DFT results

Within B2GP-PLYP-D3(BJ)//ωB97X-D3(BJ), gaseous BH2(OH2) (name: aquadihydridoboron) (remark: not checked against measurements; the neutral has a lower form) is found to have a vertical IP of 6.62 eV, an IE_ad of 5.53 eV and an AEA to a weakly bound anionic complex of fragments of 3.55 eV.

TaNi<sub>2</sub>Te<sub>2</sub> (tantalum nickel telluride) [#62] (r2SCAN-optimized geometry with lattice parameters b < a < c) was studied in HSE06 + Boltzmann transport with a constant mean free path (remark: the same calculation in r2SCAN missed its lab check; without dispersion, so weakly bound layers or chains may lie too far apart; the mean Hall coefficient's sign depends on the scattering that is assumed; so anisotropic that a polycrystal's value can lie far from the mean; numerically unsure, as it hardly conducts in one direction), where its apparent carrier concentration from the magnitude of the mean Hall coefficient at 295 K equals 1.54 ×10²² cm⁻³.